We ran PBE+D3(BJ) on orthorhombic CuSnO2 [Imma, No. 74] (remark: not the ground state) and found that its magnetic moment per atom is 0.2 μ_B/atom.